Simulation summary

r2SCAN with HSE06 band edges gives fluorine incorporated on the oxygen sublattice in K4Na2Si6O15 (space group C2/c, no. 15) (at (0.14, 0.11, 0.62), Wyckoff 8f, defect E_form minimized over allowed chemical potentials) a defect formation energy at mid-gap of -0.35 eV.

DFT-r2SCAN predicts that the (001) surface of LiSrN (space group P42/mmc) (ending in half a plane of LiN over Sr) has a change in distance of the outermost Li atoms from the slab midplane on relaxation of 0.65 Å and a change in distance of the outermost N atoms from the slab midplane on relaxation of -1.15 Å.

r2SCAN+rVV10 predicts that C10H18CaCl2N2O4 (space group P2_1/c, no. 14) has an energy per unit area required to peel a layer from the bulk of 14.7 meV Å⁻², an exfoliation energy per atom of 14 meV/atom, a monolayer IP of 5.91 eV and a χ (monolayer) of 0.42 eV.

DFT-HSE06 predicts that N on S's site in MgCd2S3 (space group Imm2) (site 2b at 0 0.5 0.27) (remark: further charges may be stable) has an E(3+/2+) - E_VBM of 0.10 eV, an E_CBM - E(3+/2+) of 2.68 eV, an E(2+/+) - E_VBM of 0.59 eV, an E_CBM - E(2+/+) of 2.19 eV, an E(+/−) - E_VBM of 0.81 eV and an E_CBM - E(+/−) of 1.97 eV.

DFT-r2SCAN predicts that the alpha-Zn3V2O8 (130) surface (top layer O (out of ZnO2), then O (out of VO), Zn, half a layer of O, V (out of VO), O, ZnO (out of ZnO2) and O) has an energy of occupied surface states above the valence band maximum of 0.28 eV and an azimuthally averaged tensile surface stress of 1.0 N/m.

r2SCAN with HSE06 band edges gives titanium incorporated on the aluminum sublattice in wurtzite AlAs (space group P6_3mc, no. 186) (defect formation energy minimized over growth conditions) a formation energy at the VBM for charge state +1 of 0.82 eV, a formation energy at the VBM for charge state 0 of 1.72 eV, a formation energy at the VBM for charge state -1 of 3.42 eV and a formation energy at the VBM for charge state -2 of 6.43 eV.

r2SCAN with HSE06 band edges gives silicon on the zinc site in wurtz-kesterite Ag2ZnSiS4 (remark: further charges may be stable) an E_ZPL (hole capture, initial charge +1) of 1.77 eV, a lattice reorganization energy λ (h⁺ capture, initial q = +1) of 0.82 eV, an average vibrational quantum for hole capture by a center of charge +1 of 33 meV, a lower limit of the Huang-Rhys parameter for hole capture at q = +1 of 25.3, a classical barrier for nonradiative hole capture in charge state +1 of 0.27 eV and an Eem (radiative h⁺ capture, initial charge +1) of 0.95 eV.

r2SCAN+rVV10 predicts that the SiTe3 (010) surface (space group Pnma, no. 62) (top layer Te, then SiTe) has a surface energy γ of 0.31 J m-2.

r2SCAN with HSE06 band edges gives a nickel self-interstitial in 2H-BaNiO3 a ZPL energy for electron capture by the +2 charge state of 1.77 eV, a lattice relaxation energy for electron capture by the +2 charge state of 0.94 eV, an emission peak energy for radiative electron capture in charge state +2 of 0.82 eV and a 300 K emission peak width (FWHM) for capture of a CBM electron by the +2 charge state of 0.53 eV.

DD-RSH-CAM predicts that mercury on the sulfur site in magnesium mercury sulfide (MgHg2S3) (space group Imm2, no. 44) (Wyckoff position 4d (0, 0.16, 0.25)) (remark: From another starting structure this defect rearranged the whole cell, so a lower form exists, its energies are upper limits, and its levels may be wrong) has an E(2+/+) - E_VBM of 1.91 eV, an E_CBM - E(2+/+) of 0.04 eV, an E(+/0) - E_VBM of 1.95 eV and an E_CBM - E(+/0) of 0.01 eV.

DFT-r2SCAN gives the intermetallic Sc2Ni (110) surface (space group Fd-3m, no. 227) (top layer Sc3Ni2, then Ni) a work function φ of 3.13 eV.

r2SCAN+rVV10 gives magnesium indium telluride (Mg2In2Te5) (space group P-3m1, no. 164) an energy per unit area required to peel a layer from the bulk of 15.2 meV Å⁻², an exfoliation energy per atom of 28 meV/atom and a monolayer IP of 4.92 eV.

r2SCAN+rVV10 predicts that the Cu2MgGeTe4 (001) surface (space group I-42m, no. 121) (top layer half a layer of Cu, then 2 Te, from the bulk band edges) has a conduction band minimum below the vacuum level of 4.37 eV.

DFT-r2SCAN predicts that yttrium chromium oxide (YCrO4) (space group I4_1/amd, no. 141) has a net magnetization of 0.17 μB/atom.

DFT-r2SCAN predicts that the (001) surface of lanthanum aluminum chromium sulfide (La3AlCrS7) (space group P2_1, no. 4) (top layer S, then S and La) has a change in distance of the outermost S atoms from the slab midplane on relaxation of -0.21 Å.

r2SCAN with HSE06 band edges predicts that lithium incorporated on the calcium sublattice in gamma-Ca2SiO4 (space group Pnma, no. 62) (under growth conditions most conducive to the defect, on the 4a site at (0, 0, 0)) (remark: further charges may be stable) has a defect formation energy at mid-gap of 0.18 eV.

DFT-r2SCAN gives the calcite-type ZnCO3 (10-17) surface (top layer half a layer of ZnO2, then CO and ZnO2) an energy of occupied surface states above the valence band maximum of 0.43 eV and an azimuthally averaged tensile surface stress of 0.2 N/m.

DFT-r2SCAN gives the D022 VNi3 (112) surface (top layer VNi3, then VNi3) a change in distance of the outermost V atoms from the slab midplane on relaxation of -0.10 Å and a change in distance of the outermost Ni atoms from the slab midplane on relaxation of -0.02 Å.

r2SCAN+U gives the (10-10) surface of strontium magnesium cobalt fluoride (SrMgCoF6) (space group P-31c, no. 163) (top layer Co (out of MgCo), then half a layer of F, half a layer of F, Mg (out of MgCo) and Sr2F4) an offset of the empty surface band minimum below the bulk CBM of 0.87 eV and an azimuthally averaged tensile surface stress of 0.0 N/m.

DFT-HSE06 gives Ca on Hf's site next to a vacancy of O in monoclinic HfO2 (space group P21/c) a total magnetization for charge state q = 0 of 0 μ_B, a total magnetization for charge state q = -1 of 1 μ_B and a total magnetization for charge state q = -2 of 0 μ_B.

r2SCAN+rVV10 with HSE06 band edges gives a strontium self-interstitial in NaCl-type SrSe (defect formation energy minimized over growth conditions) (remark: further charges may be stable) a defect formation energy at mid-gap of 2.07 eV.

DFT-r2SCAN gives the intermetallic CaNi4Sn2 (310) surface (space group I4/mcm, no. 140) (top layer 2 Ni, then Sn) a work function φ of 4.13 eV.

r2SCAN+rVV10 with HSE06 band edges predicts that chlorine incorporated on the selenium sublattice in CsAs2Se3 (space group Pnma, no. 62) (Wyckoff position 4c at (0.09, 0.25, 0.59), growth conditions giving the defect its lowest formation energy) has a defect formation energy at mid-gap of 1.06 eV.

r2SCAN with HSE06 band edges gives N on O's site in BiSc(BO3)2 (space group R-3) a 300 K emission peak width (FWHM) for capture of a CBM electron by the 0 charge state of 0.74 eV.

DFT-r2SCAN gives dilute oxygen incorporated on the nitrogen sublattice in ordered Hf0.5Ti0.5N (space group P4/mmm, no. 123) (remark: with a chemical potential of -2.92 eV for the replaced atom) a solution energy relative to the elemental solute of -4.59 eV.

DFT-r2SCAN predicts that the random-alloy phase of Ce0.514Zr0.486O2 (space group Fm-3m, no. 225) has a mixing enthalpy ΔH_mix of 28.0 meV/atom, a regular-solution coefficient of the mixing energy of 0.336 eV per shared site, a crystallographic density Dx of 6.62 g/cm^3 and a (V − V_Vegard)/V_Vegard of 1.7 %.

r2SCAN+rVV10 gives the ZnInAsTe (11-20) surface (space group R3m, no. 160) (top layer ZnInAsTe, then ZnInAsTe, from the bulk band edges) a conduction band minimum below the vacuum level of 4.58 eV.

DFT-r2SCAN gives a neutral vacant aluminum site in C5A3 (Ca5Al6O14) (4a site (0, 0.2, 0.3), Al-rich conditions) a defect formation enthalpy ΔHf of 12.03 eV.

r2SCAN with HSE06 band edges gives C on P's site in IrPTe (space group Pbca) (remark: further charges may be stable) a number of unpaired spins in charge state 0 of 1 and a number of unpaired spins in charge state -1 of 0.00.

r2SCAN with HSE06 band edges gives lithium incorporated on the calcium sublattice in calcium aluminum nitride (Ca3AlN3) (space group P2_1/c, no. 14) (at (0.35, 0.72, 0.8), Wyckoff 4e, for the growth condition that minimizes the defect's E_f) (remark: further charges may be stable) a formation energy at the VBM for charge state +1 of 1.71 eV, a formation energy at the VBM for charge state 0 of 1.57 eV and a formation energy at the VBM for charge state -1 of 2.21 eV.

r2SCAN with HSE06 band edges gives oxygen incorporated on the arsenic sublattice in skutterudite IrAs3 an E(0/−) - E_VBM of 0.00 eV and an E_CBM - E(0/−) of 0.75 eV.

DFT-r2SCAN predicts that the (110) surface of keutschite (AgCu2AsS4) (top layer S, then 2 Cu, from the bulk band edges) has an E_vac − E_VBM of 5.84 eV.